We ran r2SCAN on La2Ir3Ga5 (Ibam) and found that its distance between the nearest iridium and gallium atoms is 2.49 Å and its distance between the nearest lanthanum and gallium atoms is 3.12 Å.